PBEsol+SOC predicts that a nanosheet of ordered Sb2Se0.5Te2.5 has an electron affinity (EA) of 4.7 eV. PET-OMat-S+D3(BJ) (machine-learned potential) predicts that ordered In0.75Ga0.25N (space group P-43m, #215) (+1.2% biaxial strain in the (110) plane) has a strain-induced change in total energy of 3.475 meV per atom and a ⟨σ∥⟩ (tension positive) of 3.150 GPa.